DFT results

Crystal, Symmetry, System, Theory, Remark, Formation energy E_f [eV]
Pt4NiAu, P4/mmm, "neutral Pt vacancy (V(Pt)) (next to 4 Au and 8 Pt), relative to the pure elements, supercell of 24 atoms", PBEsol, -, 0.9
Ni7Sn, P-6m2, "neutral Ni vacancy (V(Ni)) (site 1 of 3), 24-atom cell, Ni-rich growth conditions", HSE06, doubtful: it includes the strain energy of another functional's geometry, 1.2
RbSnCl3 (rubidium trichlorostannate), R-3, "neutral Rb vacancy (V(Rb)), relative to the pure elements, supercell of 30 atoms", HSE06, doubtful: it includes the strain energy of another functional's geometry, 4.5
Sn3Ge4C, P3m1, "neutral Ge vacancy (V(Ge)) (site 3 of 4), relative to the pure elements, supercell of 32 atoms", optB88-vdW, doubtful: it includes the strain energy of another functional's geometry, 0.6
Sr2Pt3AuGe4, P-4m2, "neutral Ge vacancy (site 2 of 3), 30-atom cell, from the pure elements", PBEsol, -, 1.6
Ga4Al2N3P3, P2, "neutral P vacancy (V(P)) (next to 2 Al and 2 Ga), relative to the pure elements, supercell of 24 atoms", SOGGA, -, 1.2
In2Al4P5Sb, P3m1, "neutral interstitial Cu atom (Cu(i)), relative to the pure elements, supercell of 36 atoms", SCAN+rVV10, doubtful: it includes the strain energy of another functional's geometry, 1.6
MgSc2Ge2, P4/mbm, "neutral interstitial C atom (C(i)), relative to the pure elements, supercell of 30 atoms", r²SCAN+SOC, doubtful: it includes the strain energy of another functional's geometry, 0.1
RbTl2InBr4, P2/m, "neutral In vacancy (V(In)), relative to the pure elements, supercell of 32 atoms", mBEEF, doubtful: it includes the strain energy of another functional's geometry, 0.9
Nb2MoRu, Fm-3m, "neutral interstitial N atom (N(i)), relative to the pure elements, supercell of 32 atoms", LDA, doubtful: it includes the strain energy of another functional's geometry, -1.2
BaPtAs2O8, C2/m, "neutral O vacancy (V(O)) (site 2 of 3), relative to the pure elements, supercell of 36 atoms", r2SCAN, -, 2.1
ZrPS, C2/m, "neutral interstitial N atom (N(i)), relative to the pure elements, supercell of 30 atoms", SOGGA, doubtful: it includes the strain energy of another functional's geometry, 0.1
ScAgZn2, F-43m, "neutral Sc vacancy (V(Sc)), relative to the pure elements, supercell of 32 atoms", r²SCAN+SOC, doubtful: it includes the strain energy of another functional's geometry, 0.8
Pb4SnS3Se2, Imm2, "neutral Pb on the Se site (Pb(Se)) (next to 6 Pb), relative to the pure elements, supercell of 30 atoms", SCAN+rVV10, doubtful: it includes the strain energy of another functional's geometry, 2.6
Hf4InTe8, R-3m, "neutral Hf vacancy (V(Hf)) (site 2 of 2), relative to the pure elements, supercell of 26 atoms", PET-OMat-S (machine-learned potential), -, 3.7
Ga3Al3As2Sb4, Pmm2, "neutral As interstitial, 24-atom cell, from the pure elements", optPBE-vdW, doubtful: it includes the strain energy of another functional's geometry, 2.6